Crystal  Space group  System  Functional  Remark  Result
4H-silicon carbide  P6₃mc  carbon–titanium complex (Cᵢ–Ti_Si), 4H polytype, charge +1, spin 1/2, on the quasi-cubic site of Si, about Cs symmetry, nucleus: Si with 4 C at 1.86 to 1.93 Å, 4.54 Å from the atom with the most spin  DD-PBE0 on HSE06 geometries  this charge is never the stable one  net spin within the atom's Voronoi cell 0.020 electrons
zinc-blende InP  F-43m  C on P's site next to Cd on In's site, charge -1, spin 1/2, about C3v symmetry, nucleus: P with 3 In at 2.53 to 2.55 Å and 1 Cd at 2.56 Å, 4.3 Å from the atom with the most spin, mean of 3 alike  hybrid DFT (HSE06)  -  net spin within the atom's Voronoi cell 0.022 electrons; s contribution to the site's PAW-sphere spin magnetisation 0.001 electrons; p-orbital spin population in the atom's PAW sphere 0.013 electrons